Calculated properties

Task: estimate the binary-encounter-Bethe (BEB) theory on G0W0 levels//ωB97X-D3(BJ) result for gaseous SF5Cl (name: chloropentafluorosulfur) (remark: not checked against measurements).
Answer: total electron-impact ionization cross section Q_ion(15 eV) 0.284 Å², total electron-impact ionization cross section Q_ion(20 eV) 1.68 Å², total electron-impact ionization cross section Q_ion(30 eV) 5.05 Å², total electron-impact ionization cross section Q_ion(50 eV) 8.85 Å², total electron-impact ionization cross section Q_ion(70 eV) 10.4 Å² and total electron-impact ionization cross section Q_ion(100 eV) 11.1 Å²

Task: estimate the binary-encounter-Bethe (BEB) theory on G0W0 levels//ωB97X-D3(BJ) result for gaseous WF6(NHMe2) (name: (dimethylamine)hexafluorotungsten) (remark: not checked against measurements).
Answer: total electron-impact ionization cross section Q_ion(15 eV) 0.370 Å², total electron-impact ionization cross section Q_ion(20 eV) 3.47 Å², total electron-impact ionization cross section Q_ion(30 eV) 9.51 Å², total electron-impact ionization cross section Q_ion(50 eV) 15.8 Å², total electron-impact ionization cross section Q_ion(70 eV) 18.2 Å² and total electron-impact ionization cross section Q_ion(100 eV) 19.1 Å²

Task: estimate the binary-encounter-Bethe (BEB) theory on G0W0 levels//ωB97X-D3(BJ) result for gaseous GeF4(NHMe2) (name: (dimethylamine)tetrafluorogermanium) (remark: not checked against measurements).
Answer: total electron-impact ionization cross section Q_ion(15 eV) 0.261 Å², total electron-impact ionization cross section Q_ion(20 eV) 2.75 Å², total electron-impact ionization cross section Q_ion(30 eV) 7.60 Å², total electron-impact ionization cross section Q_ion(50 eV) 12.6 Å², total electron-impact ionization cross section Q_ion(70 eV) 14.4 Å² and total electron-impact ionization cross section Q_ion(100 eV) 15.0 Å²